r2SCAN+rVV10 gives the band of the O-H stretch of OH bonded to Hf (one mode per cell) at the reacting site before the step O-H* + MoF6 → O-MoF5* + HF on (-111) facet of monoclinic HfO2 hydroxylated to 2.3 terminal and 2.3 bridging OH sites per nm² (1.3 nm² per periodic cell) (remark: not checked against measurements; other bonds also changed, which the equation doesn't show) an infrared intensity per cell for polarization perpendicular to the surface of 13 km/mol. rev-vdW-DF2 gives the band of the Si-O stretch of OH bonded to Si (mixed with the bend of OH bonded to Si; motion of the slab's own bonds; the higher in wavenumber of 2 such; 4 modes per cell) at the reacting site after the step O-H* + Si(nPr)(OMe)3 → O-Si(nPr)(OMe)2* + MeOH on alpha-cristobalite SiO2 (101) surface carrying 4.9 × 10¹⁴ single silanols/cm² (1.6 nm² per periodic cell) (remark: not checked against measurements; the product may have lower forms) an infrared intensity per cell for polarization perpendicular to the surface of 190 km/mol. PBEsol gives the band of the antisymmetric Ge-H stretch of GeH3 bonded to Si (one mode per cell) at the reacting site after the step GeH4(g) → GeH3* + H* (at the two atoms of one dimer (bare Si and bare Sn)) on bare Si(001)-2×1 (2.4 nm² per periodic cell) (remark: not checked against measurements; the product may have lower forms; rough, from few k-points) an IR intensity per cell summed over both in-plane directions of 190 km/mol. r2SCAN+rVV10 predicts that the band of the bend of NH bonded to two Si (mixed with the antisymmetric Si-N stretch of NH bonded to two Si; the 2nd highest in wavenumber of 3 such; 3 modes per cell) on amorphous Si3N4 with surface NH2 (4.3 nm⁻²) and NH (4.3 nm⁻²) (1.2 nm² per periodic cell) (remark: not checked against measurements; one small patch, and a learned potential made the glass) has an infrared intensity per cell for polarization perpendicular to the surface of 26 km/mol. rev-vdW-DF2 gives the band of the antisymmetric deformation of CH3 bonded to Al and Ru (the lower in wavenumber of 2 such; one mode per cell) at the reacting site after the step AlMe3 → AlMe2* + Me* on Ru(0001) with 0.25 ML of O in hcp hollows, (2×2) (1.0 nm² per periodic cell) (remark: not checked against measurements; the product may have lower forms) an infrared intensity per cell for polarization perpendicular to the surface of 0.0 km/mol. rev-vdW-DF2 gives the band of the Al-O stretch of OH bonded to two Al (mixed with the antisymmetric Si-C stretch of CH3 bonded to Si; 2 modes per cell) at the reacting site before the step O-H* + O-SiMe2(NMe2)* → (O)2SiMe2* + HNMe2 (earlier: SiMe2(NMe2)2 binds at O-H and loses NMe2 as HNMe2) on hydroxylated α-Al2O3(0001) surface with 15.3 bridging OH groups per nm² (1.4 nm² per periodic cell) (remark: not checked against measurements) an infrared intensity per cell for polarization perpendicular to the surface of 25 km/mol. PBEsol gives the band of the bend of OH bonded to Al, Ga and In (the lower in wavenumber of 2 such; one mode per cell) at the reacting site after the step O-H* + O-AlMe2* → (O)2AlMe* + CH4 (earlier: AlMe3 monomer binds at O-H and loses Me as CH4) on amorphous InGaZnO4 with 6.9 OH per nm² (1.2 nm² cell) (remark: not checked against measurements; one small patch, and a learned potential made the glass; another conformer than in r2SCAN+rVV10; the product may have lower forms) an infrared intensity per cell for polarization perpendicular to the surface of 0.8 km/mol. r2SCAN+rVV10 gives the band of the antisymmetric deformation of CH3 bonded to N (the higher in wavenumber of 2 such; 2 modes per cell) at the reacting site after the step SiMe3(NMe2) → SiMe3* + NMe2* on bare GaN(10-10) (1.0 nm² cell) (remark: not checked against measurements; the product may have lower forms) an infrared intensity per cell for polarization perpendicular to the surface of 0.9 km/mol.